DFT results

HfO2 (Pca2₁), polar-phase (111) in-plane lattice, ε∥ = +3%, this phase in its lowest-energy epitaxial orientation | DFT-LDA (remark: not checked against measurements) | relative energy (polar Pca2_1 film = 0): 0.0 meV per formula unit